Computed values

r²SCAN+rVV10 predicts that Pd_4 adsorbed on TMS-functionalized α-cristobalite SiO2(101) (2.4 O-TMS and 2.4 OH groups per nm²) (minimum-energy configuration found, non-reacted with the surface) (remark: this method missed its lab check; may include a change of the surface itself; an atom lies within the surface; rests on an intact structure that is metastable against reacting with the surface) has an island binding energy per atom with respect to well-separated adatoms (> 0 if bound) of 0.59 eV, a dissociation energy for loss of one atom as an isolated adatom of 1.47 eV and a ΔE of fission into supported clusters of size 2 and 2 of 1.81 eV.
DFT-r2SCAN gives C on O's site in HfO2 in Pca21 (on the O site with 4 Hf neighbours at a mean 2.18 Å, net spin 1 μB at charge +3 and 0 μB at charge +2) (remark: it has rearranged away from the named sites; such energies were too low in their lab check) a vertical luminescence energy for conduction-band electron capture, initial defect charge +3 of 1.68 eV, a Franck-Condon photoionization energy for electron release from charge +2 of 3.95 eV, a vertical emission energy for radiative capture of a hole by the defect in charge state +2 of 0.99 eV and a vertical photoionization energy for hole emission from charge state +3 of 3.26 eV.
DFT-r2SCAN gives an In atom (bonded to 5 O; 3.76 Å from the defect) at interstitial H (charge -1; as H on metal; nearest metals Zn at 1.5 Å, Zn at 1.8 Å, Zn at 1.9 Å, Zn at 2.9 Å and Zn at 3.4 Å) in amorphous multicomponent oxide with In, Ga and Zn cations in a mole ratio of 2:1:3 (remark: not checked against measurements; a learned potential made the glass; usually not the lowest form at this charge; includes a lasting rearrangement of the glass; without the cell's charged background, about 0.2 eV higher per unit of positive charge; with the core hole its sign may differ) an initial-state chemical shift of the In 1s binding energy from its mean in the defect-free film of -0.22 eV and a ΔEB(In 1s, initial state) with respect to the same site in the defect-free cell of -0.12 eV.
DFT-HSE06 predicts that interstitial Br (Br_i) diffusion in anatase (TiO2) (path: the lowest for long-range travel, charge +1) (remark: not checked against measurements) has a migration energy of 1.09 eV, an activation volume for migration (positive when the barrier increases with pressure) of 1.9 Å³, a strain derivative of the migration barrier for biaxial strain in the (001) plane (tensile positive) of -109 meV/%, a lower limit over orientations of the slope of hopping barrier versus tensile strain, uniaxial loading along [100] of -200 meV/% and a max. dE_m/dε over orientations (uniaxial stress ∥ [100], tensile ε > 0) of 114 meV/%.
DD-r²SCAN predicts that As on O's site in α-Al2O3 in R-3c (net spin 0 μB at charge +5 and 1 μB at charge +4) (remark: it has rearranged away from the named sites; an unsure charge correction; such values missed their lab check) has an emission FWHM at 0 K for electron capture in charge state +5 of 0.73 eV and a 0 K emission peak width (FWHM) for capture of a VBM hole by the +4 charge state of 0.71 eV.
DFT-r2SCAN predicts that an O atom (bonded to 3 Ga; 3.65 Å from the defect) at an O vacancy (charge +2; the missing O was bonded to 1 In and 2 Ga; nearest metals Ga at 2.1 Å, Ga at 2.3 Å, In at 2.4 Å, Ga at 3.1 Å and Ga at 3.2 Å) in amorphous In-Ga-O with In:Ga = 1:5 (remark: such values missed their lab check; a learned potential made the glass; includes a lasting rearrangement of the glass) has a C_Q(¹⁷O) of 6.40 MHz and a quadrupolar asymmetry of 0.24.
DFT (LDA) predicts that ZrSSe (S-Zr-Se from the top) on HfSe2 halfway between AbC AcB and AbC BaC stacking (stacking listed bottom to top, anions in uppercase, layers strained to a common in-plane lattice constant) (remark: not checked against measurements; rough, as the gap is nearly or fully closed) has an E_tot − E_tot(AbC AcB stacking) of 13.03 meV per unit cell, an interlayer separation measured between the facing planes of atoms of 3.040 angstrom and an electrostatic potential step Δφ across the slab (vacuum above minus below) of 19.9 mV.
LAK on r²SCAN geometries predicts that an In atom (neighbours O at 2.16, 2.19, 2.19 and 2.20 Å; H at 1.82 Å; nearest metal Ga at 3.37 Å; 1.82 Å from the defect) at interstitial H (charge -1; as H on metal; nearest metals In at 1.8 Å, Zn at 2.2 Å, In at 2.8 Å, In at 3.2 Å and In at 3.2 Å) in amorphous multicomponent oxide with In, Ga and Zn cations in a mole ratio of 10:1:1 (remark: such values missed their lab check, which had only other elements; a learned potential made the glass; usually not the lowest form at this charge; includes a lasting rearrangement of the glass; the sign means little, as η is near 1) has a C_Q (e²qQ/h) of ¹¹⁵In of -264 MHz and a quadrupolar asymmetry of 0.88.
DFT-HSE06 predicts that C_O-H complex near the a-HfO2/a-In3GaZn2O8 interface (2.5 angstroms inside the In3GaZn2O8 (amorphous) from interface 1) (remark: one site in one model; one charge is only metastable; the passivant doesn't stay bonded at the defect; includes a wider rearrangement of the stack; its depth differs with its charge; this method missed its lab check) has an Et − Ev (+3/+2), a-In3GaZn2O8 of 3.55 eV.
PBEsol on r²SCAN geometries gives a substitutional Be impurity at the N site in V2N in P-31m, trigonal (most favorable crystallographically distinct site, rich conditions limited only by the pure elements or spontaneous vacancies, no other intermetallics or compounds included) (remark: not checked against measurements) a dissolution energy of Be from bulk Be (V-rich) of 1.63 eV and a dissolution energy of Be from bulk Be (N-rich) of 5.00 eV.
HSE06 at r²SCAN's lattice predicts that a substitutional Si impurity at the Zn site paired with a substitutional Na impurity at the Zn site in wurtzite ZnO (charge state +1, C1 symmetry) has an average distance between the defect Si atom and 4 neighboring O atoms of 1.653 angstrom.
DFT-r2SCAN gives a Ga atom (bonded to 4 O; 3.85 Å from the defect) at an O vacancy (charge 0; the missing O was bonded to 1 In, 1 Ga and 2 Zn; nearest metals Zn at 1.8 Å, In at 1.9 Å, Zn at 1.9 Å, Ga at 2.5 Å and Zn at 3.4 Å) in amorphous multicomponent oxide with In, Ga and Zn cations in a mole ratio of 1:1:2 (remark: such values missed their lab check; a learned potential made the glass) a quadrupole interaction constant C_Q of the ⁷¹Ga nucleus of 12.3 MHz and a quadrupolar asymmetry of 0.55.
DFT-PBEsol gives P42/nmc-phase ZrO2 whose cation sites are 6.25% Eu and whose O sites are 1.56% vacant, the vacancies compensating the dopant (fully relaxed, single Zr30Eu2O63 SQS) (remark: not checked against measurements) an average high-frequency dielectric constant ε∞ of 5.52.
r²SCAN-D4//ωB97X-D3(BJ) predicts that the gas-phase formation of HfF2I2 and HF from HfF3I and HI by protonolysis (remark: the same calculation in ωB97M-V missed its lab check on transition metals' reaction enthalpies) has a molar reaction enthalpy ΔrH at T = 298 K of 43.3 kJ/mol.
harmonic transition-state theory on r²SCAN+rVV10//rev-vdW-DF2 predicts that the reaction Cu(Me-amd)* → Cu* + Me-amd* on Al-terminated θ-CuAl2(001) precovered with 2.2 Me-amd per nm² (1.83 nm² cell, Me-amd: N,N'-dimethylacetamidinate) (remark: the same calculation in rev-vdW-DF2 missed its lab check on clean surfaces' barriers; the surface itself rearranges; it may split as it lands; the layer has a lower arrangement that the search missed; the saddle has no imaginary mode on a rigid slab; may be too fast, as any rise to the separated fragments isn't counted) has a log₁₀ of the forward rate constant kf (s⁻¹) at 200 °C of 11.3, a log₁₀ of the forward rate constant kf (s⁻¹) at 300 °C of 11.5 and a log₁₀ of the forward rate constant kf (s⁻¹) at 400 °C of 11.6.
DFT-r2SCAN predicts that a Ga atom (bonded to 4 O; 2.93 Å from the defect) at an O vacancy (charge +2; the missing O was bonded to 2 Ga and 1 Zn; nearest metals Zn at 2.8 Å, Ga at 2.9 Å, Ga at 3.0 Å, Zn at 3.0 Å and Ga at 3.3 Å) in amorphous Ga-Zn-O with Ga:Zn = 1:2 (remark: not checked against measurements; a learned potential made the glass; includes a lasting rearrangement of the glass; without the cell's charged background, about 0.2 eV higher per unit of positive charge; with the core hole its sign may differ) has an initial-state chemical shift of the Ga 1s binding energy from its mean in the defect-free film of 0.61 eV and a ΔEB(Ga 1s, initial state) with respect to the same site in the defect-free cell of 0.45 eV.
DFT-r2SCAN predicts that an N vacancy near the interface of SiO2 on Si3N4 (model 2) (distance to interface 2 = 2.2 Å, in a-Si3N4, Si coordination number 3) (remark: one site in one model; the defect moves or rebonds away from this site; the same calculation in HSE06 missed its lab check) has a U_eff = E(q+1) + E(q−1) − 2E(q) at q = -2 of -0.29 eV.
PBE0-D3(BJ)/SMD//B3LYP-D4 predicts that the aqueous cleavage of the Si-N bond of Si(OSi(OH)3)(OH)2-NHSiH3 (a cluster model of nitride with silica on it) by HF with HCl (microsolvated by 3 additional H2O, c(preassociated etchant) = 1 mol/L, associative path) (remark: this method missed its lab check) has a Gibbs free energy of the reactant complex relative to the separated reactants at 25 °C of -6.4 kJ/mol, a ΔG_TS1 referenced to the separate reactants (Si–F bond making and H transfer, T = 25 °C) of 14.6 kJ/mol, a Gibbs free energy of the intermediate (adduct) relative to the separated reactants at 25 °C of -28.8 kJ/mol, a G(TS2) − G(separated reactants) for the Si–N bond-breaking step at 25 °C of -4.5 kJ/mol and a G(product complex) − G(separated reactants) at 25 °C of -73.6 kJ/mol.
binary-encounter-Bethe (BEB) theory on G0W0 levels//ωB97X-D3(BJ) gives gaseous SbHCl (name: chlorohydridoantimony) (remark: not checked against measurements) a 70 eV total electron ionisation (EI) cross-section of 8.82 Å², a 100 eV total electron ionisation (EI) cross-section of 8.11 Å², a 200 eV total electron ionisation (EI) cross-section of 5.94 Å², a 500 eV total electron ionisation (EI) cross-section of 3.27 Å² and a 1000 eV total electron ionisation (EI) cross-section of 1.93 Å².
r²SCAN+rVV10 gives the etch step (*Ge)GeH2(OH) + HF(g) + H2O(g) → *GeH + GeH2F(OH)(g) + H2O(g) (HF breaking the last Ge-Ge back bond, with H2O as the proton's relay) on Ge(111), with one H on each top Ge atom (1.25 nm² cell) a Δμ per cell along the outward normal (final minus initial surface, any gaseous product removed) of 0.14 e Å.
r²SCAN+rVV10 predicts that the band of the antisymmetric deformation of CH3 bonded to Al (2 modes per cell) at the reacting site after the step AlMe2(OiPr) → AlMe(OiPr)* + Me* on clean Ru(0001) (1.0 nm² per periodic cell) (remark: not checked against measurements; the product may have lower forms) has an IIR per cell (E ⊥ surface) of 0.0 km/mol.
PBEsol on r²SCAN geometries gives W diffusion by exchange with a vacancy in TiSi2 in Cmcm, orthorhombic (Ti-site substitution plus Ti vacancy, a < c < b cell convention) (remark: the same calculation in r2SCAN missed its lab check; an upper bound) a Q at fixed vacancy concentration of 5.36 eV.
RPBE//rev-vdW-DF2 predicts that CFO* dissociation to CO* + F* at the (100) surface of rhodium (remark: not checked against measurements) has a reaction energy E_rxn, non-interacting separate adsorbates of -0.92 eV.
PBEsol (partly with r²SCAN force constants) + T-matrix and Boltzmann transport predicts that a substitutional Ir impurity at the Ga site in monoclinic Ga2O3 (1 × 10²⁰ charge-neutral defects per cm³ on octahedral gallium sites, mean over crystal directions) (remark: the same calculation in r2SCAN missed its lab check; probably a little high, from the phonon mesh) has a decrease in the lattice contribution to the thermal conductivity at 300 K of 9.7 % and a defect contribution to the thermal resistivity at 300 K of 6.3 m K/kW.